compound & system & method & remark & result \\
\hline
an isolated pair of neutral Ti and In atoms & lowest electronic state found, spin-unrestricted & scalar-relativistic MP2 & unlike r2SCAN's & net unpaired electron count at an internuclear distance of 0.6 Å 1; net unpaired electron count at an internuclear distance of 1.8 Å 5 \\
pair of neutral Na and Rh atoms in vacuum & lowest-energy state found, separate α and β spatial orbitals & scalar-relativistic PBE0 & unlike r2SCAN's & net unpaired electron count at an internuclear distance of 0.2 Å 0.00; net unpaired electron count at an internuclear distance of 0.25 Å 0.00 \\
pair of neutral As and Ru atoms in vacuum & lowest-energy state found, separate α and β spatial orbitals & scalar-relativistic r²SCAN & - & net unpaired electron count at an internuclear distance of 1.4 Å 1; net unpaired electron count at an internuclear distance of 1.5 Å 1; net unpaired electron count at an internuclear distance of 1.6 Å 1; net unpaired electron count at an internuclear distance of 1.8 Å 1; net unpaired electron count at an internuclear distance of 2 Å 3 \\
pair of neutral Na and Re atoms in vacuum & lowest-energy state found, separate α and β spatial orbitals & scalar-relativistic r²SCAN & - & net unpaired electron count at an internuclear distance of 0.25 Å 0.00; net unpaired electron count at an internuclear distance of 0.3 Å 2; net unpaired electron count at an internuclear distance of 0.35 Å 2; net unpaired electron count at an internuclear distance of 0.4 Å 2; net unpaired electron count at an internuclear distance of 0.45 Å 2; net unpaired electron count at an internuclear distance of 0.5 Å 2 \\